First-principles data

r²SCAN+rVV10 with HSE06 band edges predicts that Si(110) covered by WS2(0001), fit 3 has a barrier height for holes going from WS2 to Si of 0.100 eV and a barrier height for electrons going from Si to WS2 of 0.488 eV.